Simulation summary

O6 Sn1 Ti2 (P-31m)
functional: WC
mean atomic volume: 10.9 Å^3/atom

Mg2 Pt3 Si1 (R-3m)
functional: SevenNet-l3i5 (machine-learned potential)
modulus of rigidity (Hill average): 47.89 GPa
E_Hill: 129.8 GPa
elastic stiffness constant C11: 221.6 GPa
elastic stiffness constant C12: 120.9 GPa
elastic stiffness constant C13: 98.13 GPa
elastic stiffness constant C33: 275.0 GPa